{"formula": "monoclinic NbOCl2", "sg": "C2, no. 5", "xc": "HSE06", "calculated direct band gap [eV]": 1.93, "calculated energy gap including spin-orbit interaction [eV]": 1.85}
{"formula": "orthorhombic Rh5Sc3", "sg": "Cmmm, no. 65", "xc": "r2SCAN", "modulus of rigidity (G) [GPa]": 61.4, "Young's modulus E [GPa]": 164, "transverse contraction ratio": 0.34, "mass density [g/cm^3]": 8.61, "K [GPa]": 169, "universal elastic anisotropy index": 0.68}
{"formula": "tetragonal Mn2NbTi", "sg": "P4/mmm, no. 123", "xc": "r2SCAN", "plasma frequency [eV]": 5.57, "vF,rms [×10⁵ m/s]": 5.79, "ρλ [×10⁻¹⁶ Ω m²]": 9.74, "minimum plasma frequency [eV]": 5.52, "ħω_p (max) [eV]": 5.66, "figure of merit ρλ along the optimal transport axis [×10⁻¹⁶ Ω m²]": 9.56}
{"formula": "tetragonal Al4ZnSr2Si3", "sg": "P-4m2, no. 115", "xc": "r2SCAN", "zz component of the Sr electric-field-gradient tensor in its principal axis system [×10²¹ V/m²]": -0.98, "Sr quadrupolar asymmetry parameter ηQ": 0.71, "unsigned quadrupole coupling constant (QCC) of Sr [MHz]": 7.23, "highest pure quadrupole resonance frequency of strontium [MHz]": 1.15, "zz component of the Zn electric-field-gradient tensor in its principal axis system [×10²¹ V/m²]": -5.45, "Zn quadrupolar asymmetry parameter ηQ": 0.00}
{"formula": "orthorhombic IrMn5", "sg": "Cmmm, no. 65", "xc": "r2SCAN", "DOS at the Fermi level (SOC included) [per eV per atom]": 0.39, "cohesion energy calculated with SO coupling [eV atom⁻¹]": 3.98}
{"formula": "hexagonal AuV4GeN2", "sg": "P-6m2, no. 187", "xc": "r2SCAN", "ε1 at 633 nm": -3.8, "dielectric loss factor ε″ at 633 nm wavelength": 25}
{"formula": "tetragonal ZnFeTi6", "sg": "I4/mmm, no. 139", "xc": "r2SCAN", "11 component of the elastic stiffness tensor in Voigt notation [GPa]": 158, "12 component of the elastic stiffness tensor in Voigt notation [GPa]": 75.2, "13 component of the elastic stiffness tensor in Voigt notation [GPa]": 89.4, "33 component of the elastic stiffness tensor in Voigt notation [GPa]": 105, "44 component of the elastic stiffness tensor in Voigt notation [GPa]": 84.9, "66 component of the elastic stiffness tensor in Voigt notation [GPa]": 66.7}
{"formula": "UMo13P9", "sg": "P-6m2", "xc": "r2SCAN", "volume-normalised absorption cross-section of a small spherical particle in water over 400–700 nm [μm²/μm³]": 12, "volume-normalised absorption cross-section of a small spherical particle in water over 700–1350 nm [μm²/μm³]": 4.0}
{"formula": "orthorhombic Co5Fe6WY", "sg": "Imm2, no. 44", "xc": "r2SCAN", "per-atom electron population of the occupied Co(3d) states": 7.7, "normalized first moment of the occupied Co 3d projected density of states about EF [eV]": -2.68}
{"formula": "trigonal TbPbCsCl6", "sg": "P312, no. 149", "xc": "r2SCAN+rVV10 shifted to the HSE06 gap", "remark": "4f levels left out", "direct absorption edge (α = 1 μm⁻¹) [eV]": 5.63, "calculated excess of the optical onset over the energy gap [eV]": 0.04, "direct absorption edge (α = 10 μm⁻¹) [eV]": 5.69, "absorption coefficient at 589 nm from direct transitions [per μm]": 0.00, "ideal solar cell efficiency for a 0.5 μm thick absorber with direct absorption only [%]": 0.0}
{"formula": "Sc2FeAgC", "sg": "P4/mmm", "xc": "r2SCAN", "⟨ε2^inter⟩ (800–2500 nm)": 23}
{"formula": "monoclinic CuAsF5", "sg": "C2/c, no. 15", "xc": "r2SCAN+rVV10", "hull distance [meV atom⁻¹]": 59, "E_coh [eV atom⁻¹]": 3.71, "mass density [g/cm^3]": 4.25}
{"formula": "Rb2Te2Se3", "sg": "C2/m", "xc": "r2SCAN+rVV10", "reflectivity at 450 nm [%]": 30, "reflectivity at 550 nm [%]": 51, "reflectivity at 633 nm [%]": 46, "reflectivity at 650 nm [%]": 45}
{"formula": "orthorhombic Ga4AuIrY2", "sg": "Amm2, no. 38", "xc": "r2SCAN", "unscreened free-electron (Drude) plasma energy [eV]": 3.92, "minimum principal-axis bare plasma energy ħω_p,min [eV]": 3.07, "first (lowest) plasmon energy [eV]": 14.36, "total solar absorptance of an opaque surface [%]": 46, "daylight transmission at 10 nm thickness [%]": 23, "hyperbolic bandwidth [eV]": 0.00}
{"formula": "Pt6GaSi", "sg": "I-42m", "xc": "r2SCAN", "unscreened free-electron (Drude) plasma energy [eV]": 3.46, "minimum principal-axis bare plasma energy ħω_p,min [eV]": 3.16, "total solar absorptance of an opaque surface [%]": 42, "daylight transmission at 10 nm thickness [%]": 16, "hyperbolic bandwidth [eV]": 0.00, "⟨ε2^inter⟩ (800–2500 nm)": 33}
{"formula": "cubic ZnPdMgSc", "sg": "F-43m, no. 216", "xc": "r2SCAN", "ΔEf [eV atom⁻¹]": -0.56}
{"formula": "triclinic Ba2P2TeO9", "sg": "P-1, no. 2", "xc": "HSE06", "calculated direct band gap [eV]": 5.18, "calculated energy gap including spin-orbit interaction [eV]": 5.12, "calculated direct band gap with SOC [eV]": 5.15}
{"formula": "C20H6F10N2", "sg": "P-1", "xc": "r2SCAN+rVV10 shifted to the HSE06 gap", "zero-frequency electronic refractive index": 1.96, "high-frequency dielectric constant": 3.85, "n at 589 nm": 2.24, "optical birefringence (λ → ∞)": 0.988, "589 nm birefringence": 1.566, "direct absorption edge (α = 1 μm⁻¹) [eV]": 2.64}
{"formula": "CeCr2VO6", "sg": "R3", "xc": "r2SCAN+U", "cell volume per atom [Å³/atom]": 11.0}
{"formula": "hexagonal Zn3Pt2IrLa3", "sg": "P-62m, no. 189", "xc": "r2SCAN", "reflectivity at 450 nm [%]": 44, "reflectivity at 550 nm [%]": 44, "reflectivity at 633 nm [%]": 58, "reflectivity at 650 nm [%]": 61}
{"formula": "orthorhombic Cs3Ge2Br3Cl4", "sg": "Imm2, no. 44", "xc": "r2SCAN+rVV10", "mean Cs Bader volume [Å^3]": 39.3, "mean Ge Bader volume [Å^3]": 16.6, "mean Br Bader volume [Å^3]": 36.1, "mean Cl Bader volume [Å^3]": 34.4}
{"formula": "C16H12F3NO3", "sg": "P-1", "xc": "HSE06", "calculated energy gap [eV]": 2.93}
{"formula": "cubic GaPdCoSc", "sg": "F-43m, no. 216", "xc": "r2SCAN", "CIELAB lightness L*": 76, "a* coordinate in CIELAB color space": -7, "CIELAB b*": 9, "chroma in the CIE L*a*b* colour space": 12}
{"formula": "monoclinic GeBr2", "sg": "P21/c, no. 14", "xc": "r2SCAN+rVV10", "Bader partial charge averaged over Ge sites [e]": 1.00, "Bader partial charge averaged over Br sites [e]": -0.50}
{"formula": "Sr2Pb3O8", "sg": "C2/m", "xc": "r2SCAN with spin–orbit coupling", "spin splitting of the valence band [meV]": 0.00, "spin-splitting parameter α of the valence band [eV Å]": 0.00, "conduction band spin-splitting energy [meV]": 0.00, "conduction-band spin-splitting coefficient α [eV Å]": 0.00}
{"formula": "tetragonal Ga2Ni2La", "sg": "P4/nmm, no. 129", "xc": "r2SCAN", "ΔEf [eV atom⁻¹]": -0.57}
{"formula": "rhombohedral BiLa5Sb4", "sg": "R-3m, no. 166", "xc": "r2SCAN+rVV10", "absorptive part of the interband relative permittivity at 3 eV": 11, "absorptive part of the interband relative permittivity at 5 eV": 10}
{"formula": "orthorhombic NH4FeMo2O8", "sg": "Pnma, no. 62", "xc": "r2SCAN+U", "Curie-Weiss temperature θCW [K]": -15}
{"formula": "monoclinic CdRbAsO4", "sg": "P21/m, no. 11", "xc": "r2SCAN", "ΔEf [eV atom⁻¹]": -1.61}
{"formula": "Sc3RuAu2", "sg": "P4/mmm", "xc": "r2SCAN", "ε1 at 633 nm": -1.3, "dielectric loss factor ε″ at 633 nm wavelength": 12}
{"formula": "rhombohedral Pu3AlRb2O12", "sg": "R-3m, no. 166", "xc": "r2SCAN", "magnetization [T]": 0.20}
{"formula": "trigonal ScHgRbF6", "sg": "P312, no. 149", "xc": "r2SCAN shifted to the HSE06 gap", "direct absorption edge (α = 1 μm⁻¹) [eV]": 5.81, "calculated excess of the optical onset over the energy gap [eV]": 0.40, "direct absorption edge (α = 10 μm⁻¹) [eV]": 6.84, "absorption coefficient at 589 nm from direct transitions [per μm]": 0.00, "ideal solar cell efficiency for a 0.5 μm thick absorber with direct absorption only [%]": 0.0}